Computed values

Within GGA-PBE, GaAl (space group R-3m, No. 166) (remark: doubtful) is found to have an energy relative to the Aem2 structure of -26.2 meV/atom. Within MACE-MPA-0 (machine-learned potential), defect stannite ZnIn₂Se₄ (space group I-42m, No. 121) is found to have an energy relative to the Aem2 structure of -10.08 meV/atom.